DFT results

Crystal	Symmetry	experiment	Functional	Remark	Energy of formation [eV per atom]
yttrium orthoscandate (YScO<sub>3</sub>)	P3m1	-	DFT (PBEsol)	doubtful: it includes the strain energy of another functional's geometry	-3.6
TaNbAsP	Imm2	-	r2SCAN meta-GGA	-	-0.9
monoclinic cobalt monogermanide	C2/m	-	r2SCAN meta-GGA	doubtful: it includes the strain energy of another functional's geometry	-0.1
wurtzite AlN	P63mc	formation enthalpy = -1.65 eV/atom (298 K, dissociation pressure)	TPSS	doubtful: it includes the strain energy of another functional's geometry	-1.5
YCBr	C2/m	-	SevenNet-l3i5 (machine-learned potential)	doubtful: it includes the strain energy of another functional's geometry	-1.2
MgZn4O5	R3m	-	revPBE	-	-1.6
In<sub>3</sub>GaSe<sub>4</sub>	I-42m	-	PET-OMat-S (machine-learned potential)	-	-0.5
KScHfSnO<sub>6</sub>	Pm	-	DFT (PBE)	-	-2.6